PBEsol on HSE06 geometries gives a Co-on-Ga substitution (Co_Ga) in InGaZnO4 [P2/m] (Ga and Zn ordered in rows, charge +1, spin 3/2, about Cs symmetry, nucleus: Zn with 4 O at 1.97 to 2.01 Å, 3.36 Å from the atom with the most spin, mean of 2 alike) (remark: the ground state is unsure; the isotropic part lacks core polarization) an isotropic hyperfine coupling constant of ⁶⁷Zn of 1.94 MHz and a ⁶⁷Zn anisotropic hyperfine constant b (A∥ = a + 2b) of 0.66 MHz.
PBEsol on HSE06 geometries predicts that F on O's site next to a vacancy of Zn in wurtzite ZnO [P63mc] (charge 0, spin 1/2, about C1 symmetry, nucleus: Zn with 4 O at 1.94 to 2.00 Å, 2.0 Å from the atom with the most spin, the lower in isotropic coupling's size of 2 such) (remark: the isotropic part lacks core polarization) has an isotropic hyperfine coupling constant of ⁶⁷Zn of -13.1 MHz and a ⁶⁷Zn anisotropic hyperfine constant b (A∥ = a + 2b) of -1.68 MHz.
r2SCAN on HSE06 geometries predicts that the In-Zn pair (In_Si–Zn_Si) in Si (charge 0, spin 1/2, about Cs symmetry, nucleus: Zn with 3 Si at 2.32 to 2.38 Å and 1 In at 2.89 Å, part of the defect, 2.38 Å from the atom with the most spin) (remark: the cell is far too small for this state; the isotropic part lacks core polarization) has an isotropic hyperfine coupling constant of ⁶⁷Zn of -8.44 MHz and a ⁶⁷Zn anisotropic hyperfine constant b (A∥ = a + 2b) of 6.21 MHz.